Computed values

[r2SCAN meta-GGA] hexagonal CNb2Si in P6_3/mmc, with the lattice vectors of Nb2AlC: mean density of states in a window of roughly ±0.2 eV centred on E_F = 0.542 states/eV per atom
[DFT-LDA] tetragonal MnRbSe2 in I-4m2: mean density of states in a window of roughly ±0.2 eV centred on E_F = 0.486 states/eV per atom, average Fermi velocity = 3.052 10⁵ m/s, spin polarization near the Fermi level = 76.79 %, max. atomic spin moment m_s = 3.418 μ_B, magnetocrystalline anisotropy per atom (positive favours an easy axis over an easy plane) = 0.054 meV atom⁻¹, magnetocrystalline anisotropy energy per unit volume (positive values favor an easy axis) = 0.339 MJ/m³